DFT results

Task: estimate the r2SCAN result for H trapped at a vacancy of Ta in TiTaN2 (I41/amd) (H next to 1 N, one Ti atom moved from its own site to a site of Ta) (remark: the real crystal is probably full of vacancies, unlike this ideal one).
Answer: minimum H-N distance 1.03 Å and H offset from the closest perfect-lattice Ti position (a vacancy) 1.08 Å